First-principles data

r2SCAN+U gives MgCoO(PO4) (P-1) a pressure derivative of the band gap of -12.3 meV/GPa, a theoretical V(dE_g/dV) of 1.56 eV, a theoretical V(∂E_g^dir/∂V) of 1.95 eV, a d ln μ/d ln V of the magnetic moment μ of 0.08 and a bulk modulus under hydrostatic loading of 127 GPa. r2SCAN+U gives CoIrF6 (R-3) a density-of-states mass of conduction electrons of 18 m_0, a 300 K effective density of conduction-band states N_C of 1.9e+21 cm^-3, an energy of the next same-spin conduction band above the lowest conduction band of 2.31 eV, an effective mass of a hole (m*_h) of 16 m_0, a hole density-of-states effective mass of 17 m_0 and a N_V (300 K) of 1.8e+21 cm^-3.